Simulation summary

Task: estimate the TASK result for near-interface oxygen vacancy in a-La2O3/a-SiO2 (within non-crystalline La2O3, 0.5 Å from interface no. 1) (remark: one site in one model; the glass itself may hold the carrier; a nearby site is lower; a lower state of another sort isn't counted; a lower structure may be missing; the same calculation in HSE06 missed its lab check).
Answer: defect level (+2/+1) above EV of a-La2O3 0.54 eV